| Compound | Symmetry | Case | Theory | Remark | Result |
|---|---|---|---|---|---|
| MnRhSi2 | P2_1 | at the lattice parameters of MnCoSi2 | PBEsol+DMFT | - | largest lasting moment of a d shell in the paramagnet 0.442 μB; largest instantaneous moment of a d shell 1.815 μB; mass enhancement of the quasiparticles 1.456 |
| MgCdSeTe | R3m | (10-10) plane strained biaxially by +1% | PBEsol | - | volume 30.5 Å³ per atom |
| Ti2CSb | P63/mmc | - | PET-OMat-S (machine-learned potential) | without LO-TO splitting | highest zone-center phonon frequency 576 cm⁻¹ |
| Ti3Pt | Pm-3n | - | LDA | doubtful: it includes the strain energy of another functional's geometry | formation energy -0.66 eV per atom |
| Hf4Co2NiPt | Pm | - | HSE06 | - | density of states within about 0.2 eV of the Fermi level 0.460 states/eV per atom |
| C2H4S2 | Pna2_1 | - | LDA | - | mean electron effective mass 2.32 electron masses |
| ordered InP0.2Sb0.8 | I-4 | under 3 GPa pressure | HSE12 | - | calculated band gap 1.00 eV |
| Sn3Sb2Se6 | P-31m | - | r²SCAN | - | density of states within about 0.4 eV of the Fermi level 0.138 states/eV per atom |